| Crystal | Symmetry | Method | Nearest neighbours (H–N) [Å] | Nearest neighbours (C–H) [Å] | Nearest neighbours (C–N) [Å] | Nearest neighbours (C–C) [Å] | Nearest neighbours (C–Br) [Å] |
|---|---|---|---|---|---|---|---|
| C5H5Br2N3 | Pbcn | r2SCAN+rVV10 | 1.01 | 1.08 | 1.34 | 1.38 | 1.90 |